Calculated properties

[r2SCAN on HSE06 geometries] zircon-type HfSiO4, boron-vacancy pair (B_Si–V_O), charge 0, spin 1/2, about Cs symmetry, nucleus: Hf with 7 O at 2.10 to 2.29 Å, 3.61 Å from the atom with the most spin: net unpaired spin inside the atomic Voronoi polyhedron = 0.263 electrons
[DD-PBE0] H at an interstitial site in amorphous In-Ti oxide (In:Ti = 5:1 at. ratio), model 6 (155 atoms/cell) (remark: a learned potential made the glass; not checked against measurements): Ec − E(+1/-1) between the ground-state sites of the two charge states (q = -1: hydride only) = -0.71 eV, depth of the thermodynamic transition level ε(+1/-1) below the CBM, using the most stable site for each charge = -0.24 eV
[HSE06 ΔSCF on r2SCAN+rVV10 geometries] pristine (101) facet of anatase TiO2, N atom (bonded to H, N and C; donating an H bond to O) of intact adsorbed benzotriazole, adsorbed at a surface density of 0.86 × 10¹⁴ per cm² (remark: not checked against measurements): core-level N 1s binding-energy shift (relative to N bonded to H, C and N in gaseous benzotriazole) = -0.62 eV
[r2SCAN] amorphous In-Zn-O with In:Zn = 1:5, Zn atom (bonded to 4 O; 2.84 Å from the defect) at interstitial H (charge -1; as a hydroxyl; nearest metals Zn at 2.3 Å, Zn at 2.5 Å, Zn at 2.5 Å, Zn at 2.5 Å and In at 2.8 Å) (remark: such values missed their lab check; a learned potential made the glass; it may ionize in a larger cell; metals trap two of the electrons, and in HSE06 such forms are almost never as stable as charge +1; includes a lasting rearrangement of the glass): ⁶⁷Zn NQCC (C_Q) = 24.4 MHz, asymmetry parameter η of the electric field gradient tensor = 0.84
[r2SCAN molecular dynamics] pristine Al(111) after an uptake of 10.9 F atoms nm⁻², recoil ejection of F from the surface, T = 0 K, cell area A = 0.83 nm², E_recoil = 8.906 eV, outward and ⊥ surface, outermost F bound to 1 surface Al, single trajectory: restoring force on the fluorine atom at t = 5.88 fs = 4.52 eV/Å, restoring force on the fluorine atom at t = 12.74 fs = 3.62 eV/Å, restoring force on the fluorine atom at t = 19.54 fs = 2.74 eV/Å, restoring force on the fluorine atom at t = 29.22 fs = 1.33 eV/Å, restoring force on the fluorine atom at t = 40.29 fs = 0.55 eV/Å, restoring force on the fluorine atom at t = 50.22 fs = 0.30 eV/Å
[r2SCAN-D4 on a saddle from the learned potential OrbMol-v2] the gas-phase oxidative addition Cu(hfac) + NH3 → CuH(hfac)(NH2), hfac: hexafluoroacetylacetonate (remark: not checked against measurements; DFT didn't confirm this saddle): E(TS) − E(separated reactants), triplet path = 233.6 kJ/mol
[G0W0@ωB97X-D3(BJ)//ωB97X-D3(BJ)] gaseous SeF6, name: selenium hexafluoride (remark: not checked against measurements): binding energy of occupied level 5 counted down from the HOMO, degenerate levels counted once = 21.4 eV, binding energy of occupied level 6 counted down from the HOMO, degenerate levels counted once = 26.4 eV, binding energy of occupied level 7 counted down from the HOMO, degenerate levels counted once = 38.2 eV, binding energy of occupied level 8 counted down from the HOMO, degenerate levels counted once = 39.2 eV
[HSE06] HfZrO4 [P21], Re on Zr's site, an ordered alloy (remark: spin-orbit coupling matters here, and is left out; less sure for a partly filled d or f shell; a charge may not be stable; the host's gap may be too narrow): (1-/2-) level relative to the valence band maximum = 4.87 eV, (1-/2-) level's depth below the conduction band minimum = 0.86 eV, (2-/3-) level relative to the valence band maximum = 4.89 eV, (2-/3-) level's depth below the conduction band minimum = 0.85 eV, (3-/4-) level relative to the valence band maximum = 4.96 eV, (3-/4-) level's depth below the conduction band minimum = 0.78 eV